Computed values

Q: What does r²SCAN+D3(BJ) give for bismuth substituting for sulfur in In2 S3 (space group R-3c) (sublattice concentration 1/18)?
A: The substitution energy is 3.08 eV.

Q: What does r²SCAN give for Ge substituting for C (site 1 of 8) in NbSi3C4 (space group Pm) (1 in 16)?
A: The substitution energy is 3.61 eV.

Task: estimate the MACE-MPA-0 (machine-learned potential) result for arsenic substituting for germanium (4-fold site) in Ge2 La1 Li1 (space group Pnma) (sublattice concentration 1/16).
Answer: substitution energy -0.50 eV

Q: What does HSE give for titanium substituting for zirconium (site 1 of 2) in ordered Hf0.2Zr0.8C (space group C2/m) (sublattice concentration 1/12)?
A: The substitution energy is 0.53 eV.

Task: estimate the GGA-PBEsol result for germanium substituting for gallium (site 2 of 2) in As4 Ga2 In3 Sb1 (space group R3m) (sublattice concentration 1/8).
Answer: substitution energy 1.05 eV

Q: What does rVV10 give for Lu substituting for Mo in 2H-MoTe2 (space group P63/mmc) (1 in 8)?
A: The substitution energy is -0.36 eV.

Q: What does GGA-PBEsol give for chromium substituting for tantalum in MAX-phase Ta2GaC (sublattice concentration 1/16)?
A: The substitution energy is 1.16 eV.

Q: What does r²SCAN give for silicon substituting for arsenic (next to 2 As and 8 V) in As3 V5 (space group C2/c) (sublattice concentration 1/12)?
A: The substitution energy is -1.09 eV.

Task: estimate the BEEF-vdW result for zirconium substituting for yttrium in Pd9 Te1 Y2 (space group P4/mmm) (sublattice concentration 1/4) (remark: doubtful: it includes the strain energy of another functional's geometry).
Answer: substitution energy 0.28 eV

Q: What does DFT-LDA give for cobalt substituting for aluminum in Al1 Cu3 Te4 (space group P-43m) (sublattice concentration 1/4) (remark: doubtful: it includes the strain energy of another functional's geometry)?
A: The substitution energy is 1.38 eV.

Q: What does GGA-PBEsol give for thallium substituting for indium in Al4 Ga1 In1 Sb6 (space group Pm) (sublattice concentration 1/4)?
A: The substitution energy is 0.57 eV.

Q: What does PET-OMat-S (machine-learned potential) give for cadmium substituting for rhodium in L10 VRh (sublattice concentration 1/16)?
A: The substitution energy is 1.49 eV.